Compound & Symmetry & Case & lab value & Method & Result \\
\hline
Heusler Co2MnGa & Fm-3m & +4.5% strain along [111], no Poisson relaxation & unstrained Co2MnGa (L21, Fm-3m): ordered moment 3 μB (for Mn) & WC & density of states within about 0.2 eV of the Fermi level 0.644 states/eV per atom; mean Fermi velocity 1.869 10⁵ m/s; spin polarisation near the Fermi level 64.47 %; largest spin moment on one atom 2.715 μB \\
Mo2W5 & R-3m & fixed Ta2W5 cell & - & LDA & density of states within about 0.2 eV of the Fermi level 0.524 states/eV per atom \\
antiperovskite Sc3InN & Pm-3m & -3.6% uniaxial deformation along [110] & - & LDA & density of states within about 0.2 eV of the Fermi level 0.463 states/eV per atom \\
TiTaCuC & R3m & - & - & LDA & density of states within about 0.2 eV of the Fermi level 0.532 states/eV per atom; mean Fermi velocity 2.406 10⁵ m/s \\